DFT results

Formula, Case, Functional, Remark, Result
reaction Rh(acac)(cod)* → Rh(acac)* + cod* on Rh(111) precovered with 5.1 H per nm², "1.57 nm² cell, acac: acetylacetonate, cod: 1,5-cyclooctadiene", rev-vdW-DF2, "this method missed its lab check on clean surfaces' barriers; only an estimate, as no saddle converged", forward activation barrier from the adsorbed reactant 1.96 eV
N₂O(a) → NO(a) + N(a) on the Ir(111) surface with a preadsorbed oxygen density of 9.7 atoms/nm², simulation cell of 1.03 nm² in the surface plane, rev-vdW-DF2, "this method missed its lab check on clean surfaces' barriers; the layer rearranges into a higher form than its reference, and a lower one may exist; the search may have missed a lower arrangement of the layer", forward activation barrier from the adsorbed reactant 1.37 eV; reverse reaction barrier with respect to separately adsorbed products 0.74 eV; apparent activation energy relative to the gas-phase reactant 1.15 eV
reaction Mo(CH2CHCH2)Cp(CO)2* → Mo(cyclo[CCHCHCHCH])(CH2CHCH2)(CO)2* + H* on Mo(321) precovered with 10.8 H per nm², simulation cell of 1.67 nm² in the surface plane, r²SCAN+rVV10//rev-vdW-DF2, "the same calculation in rev-vdW-DF2 missed its lab check on clean surfaces' barriers; an adsorbate's ring lies on the surface, and has nearly left its metal; the barrier may be too high, as the path starts above the reactants' lowest state; the barrier may be too low, as DFT didn't follow the whole path", forward activation barrier from the adsorbed reactant 1.03 eV
the reaction chd* → cyclo[CH2CHCHCHCHCH]* + H* on Ru(0001) precovered with 0.6 cymene per nm², "1.59 nm² cell, chd: 1,3-cyclohexadiene, cymene: p-cymene", optB88-vdW//rev-vdW-DF2, the same calculation in rev-vdW-DF2 missed its lab check on clean surfaces' barriers, forward activation barrier from the adsorbed reactant 0.05 eV